We ran ωB97M-V//ωB97X-D3(BJ) on gaseous GeMe3(OCH2CF3) (name: trimethyl(2,2,2-trifluoroethoxy)germane) (remark: not checked against measurements) and found that its vertical ionisation energy (VIE) is 9.85 eV and its adiabatic ionisation energy is 9.25 eV. When P42/nmc HfO2 containing 3.12 cation% Sn and non-compensating O vacancies on 3.12% of the O sublattice (fully relaxed Hf31SnO62 supercell, one special quasi-random structure) is calculated with LDA (remark: not checked against measurements), the shortest cell edge in the pseudocubic setting is 5.008 Å, the second-longest pseudocubic lattice parameter is 5.010 Å and the longest edge of the pseudocubic cell is 5.106 Å. We ran rev-vdW-DF2 on Ge on Sn's site beside a vacancy of S in free-standing monolayer 1T-SnS2 (remark: not checked against measurements) and found that its complex binding energy for neutral pair from neutral constituents (> 0 is attractive) is 0.34 eV. When an O atom (bonded to 1 In, 1 Ga and 1 Zn; to 1 In, 1 Ga and 2 Zn without the defect; 1.86 Å from the defect) at interstitial H (charge -1; as a hydroxyl; nearest metals Ga at 2.2 Å, Zn at 2.4 Å, Ga at 2.4 Å, In at 2.9 Å and Ga at 3.0 Å) in amorphous InGaZnO4 is calculated with r²SCAN (remark: not checked against measurements; a learned potential made the glass; metals trap two of the electrons, and in HSE06 such forms are almost never as stable as charge +1; includes a lasting rearrangement of the glass; without the cell's charged background, about 0.2 eV higher per unit of positive charge; with the core hole its sign may differ), the O 1s binding energy shift in the initial-state approximation, relative to the O mean in the pristine film is -0.35 eV and the initial-state O 1s core-level binding energy shift relative to the same atom in the defect-free structure is -0.46 eV. When NaAg2 (space group Fd-3m) (r²SCAN geometry) is calculated with PBEsol, the G/A (ballistic) across (001) is 0.548 ×10¹⁵ S/m², the G/A (ballistic) across (110) is 0.540 ×10¹⁵ S/m² and the G/A (ballistic) across (111) is 0.523 ×10¹⁵ S/m². We ran r2SCAN ΔSCF on a Ga atom (neighbours O at 1.91, 1.94, 1.99, 2.00, 2.01 and 2.33 Å; nearest metal Ga at 2.82 Å) in amorphous In-Ga-Zn-O (In:Ga:Zn = 1:4:1) (melt-quench model no. 1, without defects) (remark: not checked against measurements; a learned potential made the glass) and found that its Ga 2p core-level shift (CLS) from the mean Ga binding energy in the pristine film is -0.27 eV. When interstitial N in BN (space group F-43m) (charge +1, spin 1, about D2d symmetry, nucleus: B with 4 N at 1.55 to 1.59 Å, 2.87 Å from the atom with the most spin, mean of 8 alike) is calculated with HSE06 (remark: in a test radical the isotropic part was over 25% off the all-electron value), the isotropic ¹¹B hyperfine coupling constant is 0.07 MHz and the A_dip(¹¹B) (A∥ = A_iso + 2A_dip) is 0.75 MHz. We ran B2GP-PLYP-D3(BJ)//ωB97X-D3(BJ) on gaseous MoO2(NMe2)2 (name: bis(dimethylamido)dioxomolybdenum) (remark: not checked against measurements) and found that its EA_adiab is 0.68 eV and its first VDE of the corresponding monoanion is 1.35 eV. We ran binary-encounter-Bethe (BEB) theory on Hartree-Fock orbitals with an ωB97M-V threshold on gaseous AuCl(CO) (name: carbonylchlorogold) (remark: not checked against measurements; Hartree-Fock's electronic state may differ from DFT's) and found that its Maxwellian EII rate coefficient at kT_e = 2 eV is 2.5e-16 m³/s, its Maxwellian EII rate coefficient at kT_e = 3 eV is 2.1e-15 m³/s, its Maxwellian EII rate coefficient at kT_e = 5 eV is 1.4e-14 m³/s and its Maxwellian EII rate coefficient at kT_e = 10 eV is 7.3e-14 m³/s. We ran PBE0-D3(BJ)//ωB97X-D3(BJ) on the gas-phase dissociation RuF(CO)3 → Ru(CO)3 + F (remark: not checked against measurements) and found that its bond dissociation energy at 0 K is 4.13 eV. We ran r2SCAN+rVV10 on tetragonal (P42/nmc) HfO2 co-doped with 6.25 at.% In and 6.25 at.% Ta (cation basis) (fully relaxed Hf28In2Ta2O64 supercell, one special quasi-random structure) and found that its Bader charge of In (average) is 2.03 e, its Bader charge of Hf (average) is 2.74 e, its Bader charge of Ta (average) is 3.01 e and its Bader charge of O (average) is -1.36 e. We ran r²SCAN on Y on Hf's site next to interstitial H in HfSiO4 (space group I41/amd) (charge 0, C1 symmetry, local vibrational mode: the 3rd highest of 4, in a phonon gap) and found that its mode kinetic energy fraction on O at 0.99 Å from the defect's H is 0.45, its KE(defect H)/KE(mode) is 0.22, its fraction of the mode's kinetic energy on a nearby Si atom is 0.18 and its vibration angle of the defect's H atom with respect to the c-axis is 46 deg. When gaseous GaH2(OiPr) (name: dihydrido(isopropoxo)gallium) is calculated with binary-encounter-Bethe (BEB) theory on Hartree-Fock orbitals with an ωB97M-V threshold (remark: not checked against measurements), the total electron-impact ionization cross section at 70 eV is 13.0 Å², the total electron-impact ionization cross section at 100 eV is 12.9 Å², the total electron-impact ionization cross section at 200 eV is 10.5 Å², the total electron-impact ionization cross section at 500 eV is 6.43 Å² and the total electron-impact ionization cross section at 1000 eV is 4.00 Å². When Sr-deficient perovskite SrTiO3 with 1 Sr-site vacancy and 1 Sr-site Ti per 4 f.u. (most favorable arrangement found, cell and ions relaxed, space group P1, referred to pseudo-cubic axes a ≤ b ≤ c) is calculated with r2SCAN+rVV10 (remark: not checked against measurements), the a-axis length is 3.732 Å, the lattice constant b is 3.960 Å, the c lattice parameter is 4.047 Å, the formula-unit volume is 59.57 Å3, the average bond angle at the anions bridging octahedra is 157.1 deg and the greatest deviation of any interaxial angle from 90° is 3.7 deg. We ran r2SCAN ΔSCF on r2SCAN+rVV10 geometries on a surface Si atom (bonded to H, 3 Co and 3 Si; level with the adsorbate-free surface's top heavy atom) beside reacted SiHMe3 (split into C3H9Si (on Co) and H (on Co and Si)) on clean Si-Co-Si trilayer-terminated CoSi2(111) (at a coverage of 0.91/nm²) (remark: its lab check passed, but had no case like this; other products may be lower) and found that its Si 2p3/2 core-electron binding energy (CEBE) from EF on a scale anchored to one measured line is 99.06 eV, its ΔEB(Si 2p3/2) relative to the substrate line is -0.32 eV, its ΔBE_initial(Si 2p3/2) vs. substrate peak is -0.14 eV and its Si 2p3/2 final-state shift vs. the substrate line is -0.18 eV. We ran CCSD(T)//PBE0-D3(BJ) on the gas-phase reaction Zr(SiH3)4 → Zr(SiH3)3 + SiH3 (remark: not checked against measurements) and found that its bond-breaking enthalpy at 298 K is 228.7 kJ mol⁻¹. When an O atom (neighbours Zn at 1.88 Å (which has 3 O), Zn at 1.94 Å (4 O), In at 2.03 Å (6 O); 3.02 Å from the defect) at an O vacancy (charge 0; the missing O was bonded to 1 In and 3 Zn; nearest metals Zn at 1.5 Å, Zn at 1.6 Å, In at 2.0 Å, Zn at 3.1 Å and Ga at 3.6 Å) in amorphous In-Ga-Zn-O (In:Ga:Zn = 2:1:2) (broadened by 1 eV, energy scale aligned to the experimental peak of ZnO) is calculated with LAK with a full core hole on r2SCAN geometries (remark: not checked against measurements; a learned potential made the glass), the O K-edge XAS peak cross-section (1st of 4 peaks) is 0.91 Mb, the O K-edge XAS intensity at the top of peak 2 of 4 (as a cross section) is 0.73 Mb, the σ_peak (O K-edge XAS, peak 3 of 4) is 0.63 Mb and the O K-edge NEXAFS peak height (absolute cross section, 4th of 4 peaks) is 0.37 Mb. We ran r2SCAN+rVV10 on rescaled r2SCAN geometries on interstitial N in PtAl2 (space group Fm-3m) (most stable site, N next to 4 Al and 1 Pt, N taken from N2 gas) (remark: not checked against measurements; a lower, broken-up form of the interstitial isn't counted) and found that its E_sol (no ZPE) is 1.11 eV and its impurity solution energy after r2SCAN zero-point correction is 1.11 eV. We ran scalar-relativistic r2SCAN on a neutral Cd atom interacting with a neutral Sb atom in vacuum (putative electronic ground state) and found that its highest occupied molecular orbital energy at a separation of 0.35 Å is -4.77 eV, its highest occupied molecular orbital energy at a separation of 0.4 Å is -5.04 eV, its highest occupied molecular orbital energy at a separation of 0.45 Å is -5.31 eV, its highest occupied molecular orbital energy at a separation of 0.5 Å is -5.46 eV, its highest occupied molecular orbital energy at a separation of 0.6 Å is -3.29 eV and its highest occupied molecular orbital energy at a separation of 0.7 Å is -2.19 eV. We ran r2SCAN+rVV10 on the reaction HfCp2Me2 → Hf(C5H5)2Me* + Me* (HfCp2Me2 = bis(cyclopentadienyl)dimethylhafnium) on hydroxylated monoclinic ZrO2 (-111) surface with a bridging OH density of 4.5 nm⁻² (simulation cell cross-section 1.33 nm²) and found that its Bader atomic charge of the Zr atom taking part in the reaction, at the transition state is 2.65 e, its Bader atomic charge of the O atom taking part in the reaction, at the transition state is -1.29 e, its Bader atomic charge of the Hf atom taking part in the reaction, at the transition state is 2.22 e and its Bader atomic charge of the C atom taking part in the reaction, at the transition state is -0.56 e. When a neutral Ga atom interacting with a neutral I atom in vacuum (lowest state found, a positive value means I is the positive end of the dipole) is calculated with scalar-relativistic r2SCAN, the electric dipole moment at an internuclear distance of 2.2 Å is 0.11 D. We ran r²SCAN on gallium mononitride (space group P6_3mc) (B4 phase, fixed isotropic pressure 4 GPa, tensile axis [0001], all other stresses relaxed, hydrostatic state as the reference for stress and strain) and found that its volume strain εV in tension at ε = 1% is 0.6 %, its volume strain εV in tension at ε = 2.5% is 1.5 %, its volume strain εV in tension at ε = 5% is 3.2 %, its volume strain εV in tension at ε = 7.5% is 5.0 %, its volume strain εV in tension at ε = 10% is 6.9 % and its volume strain εV in tension at ε = 12.5% is 9.1 %. When an S atom (bonded to H and C) of gaseous tert-butanethiol (tBuSH) (molecule in isolation) is calculated with r2SCAN ΔSCF on r2SCAN+rVV10 geometries, the S 2p3/2 BE (vs. E_vac, one-point calibration to experiment) is 168.75 eV, the S 2p3/2 BE shift from S with 2 bonded H neighbors in H2S vapor is -1.45 eV, the initial-state term of ΔEB(S 2p3/2) relative to S attached to 2 H in H2S gas is -0.58 eV and the final-state term of ΔBE(S 2p3/2) vs. gas-phase H2S (reference S bonded to 2 H) is -0.87 eV. When the reaction AcOH → OAc* + H* (by O-H scission; AcOH = acetic acid) on pristine Pt(111) (simulation cell cross-section 1.07 nm²) is calculated with optB88-vdW//r2SCAN+rVV10 (remark: not checked against measurements; its electronic state is in doubt), the reaction energy to the adsorbed products, relative to the separated reactants is -0.66 eV. When the As(i) defect in zinc-blende boron monophosphide is calculated with HSE06 (remark: a lower state may be missing; this method missed its lab check), the highest stable defect charge state is 1 e and the lowest stable defect charge state is -1 e. We ran r²SCAN on P6_3mc AlN ((0001) film, εxx = εyy = +1%) (remark: not checked against measurements) and found that its cell length a is 3.138 Å and its c-axis lattice constant is 4.951 Å. We ran r2SCAN+SOC + Boltzmann transport with a constant mean free path on BaAu2In2 (space group Pnma) (crystal structure from r2SCAN, cell edges b, a, c in order of increasing length) (remark: the same calculation in r2SCAN missed its lab check; so anisotropic that a polycrystal's value can lie far from the mean) and found that its nH(295 K) from the magnitude of the mean Hall coefficient is 2.26 ×10²² cm⁻³ and its Hall mobility μH at 295 K per nanometer of mean free path is 1.23 cm²/Vs. We ran HSE06 on Ga vacancy near the interface of coherently strained Al0.5Ga0.5N on GaN(0001) (6.0-Å depth in Al0.5Ga0.5N relative to interface 2, where Al0.5Ga0.5N meets the (000-1) N-face of GaN, 4 bonds to N) (remark: one site in one model; a metastable level; the defect moves or rebonds away from this site; this method missed its lab check; includes rebonding) and found that its ε_vert(+3→+2) − E_VBM(GaN) is 1.93 eV, its E_relax after vertical transition (+3 → +2) is 1.10 eV, its ε_vert(+2→+3) − E_VBM(GaN) is -0.40 eV, its E_relax after vertical transition (+2 → +3) is 1.23 eV and its total mass-weighted displacement, +3/+2 is 13.3 amu^½ Å. We ran RPBE//r2SCAN+rVV10 on the reaction O-HfCl3* + glycol → O-HfCl2(OCH2CH2OH)* + HCl (co-reactant's ligand exchange; following O-H* + HfCl4 → O-HfCl3* + HCl; the grafted Hf is bonded to one O and one OH of the surface) on α-cristobalite SiO2(101) with 4.9 single silanols per nm² (1.63 nm² cell) (remark: r2SCAN+rVV10 missed its lab check on barriers; a lower path may exist) and found that its forward reaction barrier from the adsorbed state is 0.68 eV, its transition-state energy relative to the separated reactants is 0.14 eV, its energy barrier of the reverse surface reaction, from adsorbed products is 0.21 eV and its max(Ej − Ei) over all states i and later states j of the reaction path, including the desorbed state is 0.68 eV. When Y substituting for Ru at an ⟨a⟩-type edge dislocation on the prismatic plane in elemental ruthenium (space group P6_3/mmc) (1/3⟨11-20⟩(1-100) slip system, line direction ξ = [0001], 1 defect per 8.5 Å of line length) is calculated with PBEsol, the Y nearest-neighbour distance at the dislocation core is 2.74 Å, the Löwdin charge on Y at the dislocation core is -0.08 e, the distance of the lowest-energy site from the dislocation core centre is 1.6 Å and the excess Voronoi volume of its most stable site in the clean dislocation core is 21.2 %. We ran harmonic transition-state theory on rev-vdW-DF2 on the elementary step *NH → *H + *N on the Al-terminated (110) surface of Al3Ti (remark: this method missed its lab check on barriers) and found that its log10 kf(200 °C) in s⁻¹ is 1.0, its log10 kf(300 °C) in s⁻¹ is 3.2, its log10 kf(400 °C) in s⁻¹ is 4.7 and its log10(k_rev/s⁻¹) at 300 °C, per site at unit coverages is 5.9. We ran rev-vdW-DF2//r2SCAN+rVV10 on the etch step *HfF + HF(g) → *HfF-F + H (on 1 O) (HF splitting its H-F bond; once the site has reacted with 1 HF) on amorphous HfO2 at zero adsorbate coverage (1.19 nm^2 surface supercell) (remark: not checked against measurements; one patch of a glass that a learned potential made) and found that its intrinsic barrier from the adsorbed state is 0.40 eV, its transition-state energy relative to the separated reactants is -0.09 eV and its reverse activation barrier, Ea,rev is 0.22 eV.